[r2SCAN meta-GGA] an N vacancy near the interface of SiO2 on the polar faces of GaN, 1.3 Å into the GaN from interface 1, the Ga face, (0001), of GaN against SiO2, at a site bonded to 4 Ga (remark: one site in one model; a metastable level in HSE06; the defect moves or rebonds away from this site; includes a wider rearrangement of the stack; a lower state of another sort isn't counted; not converged with the cell's size; the same calculation in HSE06 missed its lab check): +3/+2 CTL relative to the GaN VBM = 1.46 eV
[TASK] an N vacancy near the interface of Si3N4 on GaN(1-100), 3.5 Å into the amorphous Si3N4 from interface 2, at a site bonded to 3 Si (remark: one site in one model; a metastable level in HSE06; the defect moves or rebonds away from this site; the same calculation in HSE06 missed its lab check): 0/-1 CTL relative to the GaN VBM = 2.35 eV
[HISS] near-interfacial nitrogen vacancy in the Al2SiO5/GaN(0001) system, 1.5 Å into the GaN from interface 1, the Ga face, (0001), of GaN against Al2SiO5, at a site bonded to 4 Ga (remark: one site in one model; a metastable level in HSE06; the defect moves or rebonds away from this site; the same calculation in HSE06 missed its lab check): +1/0 CTL relative to the GaN VBM = 3.97 eV
[TASK] an O vacancy with added 2 H near the interface of Al2O3 on GaN(0001), 2.7 Å into the amorphous Al2O3 from interface 1, the Ga face, (0001), of GaN against Al2O3 (remark: one site in one model; one charge is only metastable; the passivant doesn't stay bonded at the defect; the defect moves or rebonds away from this site; the same calculation in HSE06 missed its lab check): +3/+2 CTL relative to the GaN VBM = -0.59 eV